Relaxed structures from a DFT study of CHC adsorbed on Ni/Si-terminated NiSi(010) (axes b < a < c)

They can include metastable forms and reference structures, such as a clean host or a free molecule. Learned potentials proposed many of the starting structures, and made any amorphous part.

A slab (C2HNi40Si40), relaxed in rev-vdW-DF2 with the first 32 atoms held:
83
Lattice="11.2008 0 0 -5.6004 10.3126 0 0 0 22.5" pbc="T T F"
Ni 1.742 0.04 6
Ni 7.342 0.04 6
Si -0.473 0.931 6
Si 5.128 0.931 6
Ni 1.058 2.618 6
Ni 6.659 2.618 6
Si 3.273 3.509 6
Si 8.873 3.509 6
Ni 1.742 5.196 6
Ni 7.343 5.196 6
Si -0.473 6.087 6
Si 5.128 6.087 6
Ni 1.058 7.774 6
Ni 6.659 7.774 6
Si -2.328 8.666 6
Si 3.273 8.666 6
Si 2.328 1.647 7.682
Si 7.928 1.647 7.682
Ni -1.058 2.538 7.682
Ni 4.542 2.538 7.682
Si 0.473 4.225 7.682
Si 6.073 4.225 7.682
Ni -1.742 5.117 7.682
Ni 3.858 5.117 7.682
Si -3.273 6.803 7.682
Si 2.328 6.803 7.682
Ni -1.058 7.695 7.682
Ni 4.542 7.695 7.682
Si 0.473 9.382 7.682
Si 6.073 9.382 7.682
Ni -1.742 10.273 7.682
Ni 3.858 10.273 7.682
Ni 1.749 0.038 9.326
Si -0.465 0.944 9.339
Si 5.161 0.939 9.326
Ni 1.044 2.642 9.34
Si -0.451 6.084 9.349
Si -2.324 8.658 9.341
Ni 7.354 0.048 9.354
Ni 6.66 2.639 9.36
Si 3.275 3.524 9.364
Si 8.875 3.525 9.37
Ni 1.749 5.202 9.364
Ni 7.331 5.207 9.413
Si 5.121 6.105 9.371
Ni 1.068 7.778 9.358
Ni 6.661 7.787 9.374
Si 3.27 8.661 9.356
Si 2.347 1.638 10.928
Si 7.941 1.639 11.026
Ni -1.075 2.53 11.045
Ni 4.511 2.491 11.012
Ni 3.855 5.103 11.027
Si -3.205 6.84 11.027
Ni -1.031 7.693 11.024
Si -5.115 9.42 11.036
Si 0.467 9.393 11.026
Ni -1.704 10.252 10.962
Ni 3.873 10.283 11.004
Si 0.503 4.191 11.071
Si 5.98 4.216 11.051
Ni -1.691 5.136 11.052
Si 2.334 6.804 11.064
Ni 4.525 7.735 11.056
Ni 1.06 2.545 12.541
Ni 6.652 2.649 12.53
Ni 7.313 5.268 12.482
Ni 1.809 0.128 12.603
Ni 7.291 0.102 12.585
Si 8.754 3.528 12.621
Si -0.248 6.035 12.625
Ni 1.073 7.854 12.589
Ni 6.716 7.869 12.559
Si -0.413 0.849 12.701
Ni 1.857 5.12 12.653
Si 5.204 6.199 12.723
Si -2.35 8.67 12.666
Si 3.201 8.701 12.689
Si 5.126 0.924 12.752
Si 3.269 2.45 13.092
C 3.749 5.176 13.14
C 3.293 4.147 13.931
H 3.232 4.22 15.024
